thermal ALD of Rh on Rh(211) from Rh(acac)(CO)2, then H2O, doses: 10 Pa for 2 s then 100 Pa for 10 s, with 5 s purges, acac: acetylacetonate by a mean-field microkinetic model on rev-vdW-DF2 (worse than guessing on published processes) (remark: this model missed its lab check; every site acts as a step edge in the model; the precursor already loosens a ligand as it lands; the model has no sink for the precursor's carbon, so any that stays limits growth; saturation is unsure, as dense layers rebuild the surface; self-limited growth) -> net per-cycle Rh growth at 200 °C 3.7 atoms/nm², net per-cycle Rh growth at 300 °C 3.7 atoms/nm², net per-cycle Rh growth at 400 °C 4.3 atoms/nm²
AB-type thermal ALD process (A = Rh(CH<sub>2</sub>CHCH<sub>2</sub>)<sub>3</sub>, B = SiH<sub>3</sub>CH<sub>3</sub>) for RhSi on Si-terminated RhSi(011) in the MnP structure (lattice constants b < a < c), doses: 10 Pa for 2 s then 100 Pa for 10 s, with 5 s purges by a mean-field microkinetic model on optB88-vdW//rev-vdW-DF2 (worse than guessing on published processes) (remark: this model missed its lab check; growth from the precursor alone may be false; the precursor already loosens a ligand as it lands; the model has no sink for the precursor's carbon, so any that stays limits growth; self-limited growth, with solid C favoured) -> net per-cycle Rh growth at 200 °C 0.81 atoms/nm², net per-cycle Si growth at 200 °C 1.1 atoms/nm², net per-cycle Rh growth at 300 °C 3.5 atoms/nm², net per-cycle Si growth at 300 °C 4.7 atoms/nm²